| compound | space group | case | method | remark | ¹⁴N HFC principal value Aii (lowest in magnitude) [MHz] | intermediate-magnitude principal value of the ¹⁴N hyperfine tensor [MHz] | principal ¹⁴N hyperfine coupling constant of largest magnitude [MHz] | core spin-polarisation contribution to the ¹⁴N Fermi contact term [MHz] |
|---|---|---|---|---|---|---|---|---|
| wurtzite aluminum nitride | P6_3mc | pair made of calcium substituting for aluminum and zinc substituting for aluminum, charge -1, spin 1/2, about Cs symmetry, nucleus: N with 4 Al at 1.86 to 1.91 Å, 2.79 Å from the atom with the most spin, mean of 2 alike | HSE06 | - | 0.96 | 0.97 | 8.12 | -2.21 |
| hexagonal boron nitride | - | pair made of aluminum substituting for boron and a nitrogen-on-boron antisite defect, at the measured lattice, charge -1, spin 1/2, about C1 symmetry, nucleus: N with 3 B at 1.44 to 1.50 Å, 1.5 Å from the atom with the most spin | HSE06 | this charge is never the stable one; a lower, rearranged state exists | 21.1 | 21.5 | 33.5 | -3.25 |
| beta-silicon nitride | P6_3/m | pair made of aluminum substituting for silicon and a silicon-on-nitrogen antisite defect, charge +1, spin 1/2, on the N site with 3 Si at a mean 1.73 Å, about C1 symmetry, nucleus: N with 3 Si at 1.72 to 1.73 Å, 3.09 Å from the atom with the most spin | HSE06 | this charge is never the stable one | 8.46 | 8.58 | 15.0 | -1.96 |